* M-phase (P21/c) ZrO$_{2}$ (001) film with 6 layers of metal ions and vacuum on both sides, adsorbate density 1 H$_{2}$O/27 Å² on each face: r2SCAN on r2SCAN+rVV10 geometries (remark: the same calculation in r2SCAN+rVV10 missed its lab check) surface energy (mean of both faces, relative to the crystal and free H2O at 0 K) 0.41 J/m2, energy change from the bare film (per H2O taken up, negative if favorable) -1.962 eV
* 5-cation-layer unsupported (110) slab of polar Pmn2_1 HfO$_{2}$, hkl relative to a 3.4 Å × 5.1 Å × 3.8 Å cell, unpassivated: r2SCAN on r2SCAN+rVV10 geometries (remark: not checked against measurements) surface energy (mean of both faces) 1.41 J/m2, energy relative to the bulk monoclinic (P21/c) phase 536.4 meV per cation, energy of the crystal that it was cut from relative to the bulk monoclinic (P21/c) phase 125.0 meV per cation, magnitude of the difference between its faces' vacuum levels 0.00 eV
* a free-standing (001) film of 6 cation layers cut from tetragonal (P42/nmc) Hf0.5Zr0.5O2, indexed on a 3.6 × 3.6 × 5.2 Å cell, Hf and Zr in alternate planes, at -3% biaxial strain, bare: HSE06 on r2SCAN+rVV10 geometries (remark: not checked against measurements) surface energy (mean of both faces, relative to the equally strained crystal) 1.21 J/m2, energy relative to the bulk monoclinic (P21/c) phase without strain 539.1 meV per cation, energy of the equally strained crystal that it was cut from relative to the bulk monoclinic (P21/c) phase without strain 236.6 meV per cation, magnitude of the difference between its faces' vacuum levels 0.00 eV